DFT results

formula	symmetry	system	theory	result
cubic O3 Sn1 Zr1	Pm3̄m, #221	under 5 GPa pressure	BLYP	volume per atom 14.5 Å3/atom
tetragonal Br4 Sn1 Sr1	P4/nmm, #129	-	DFT-LDA	reciprocal of the direction-averaged inverse hole effective mass 1.006 mₑ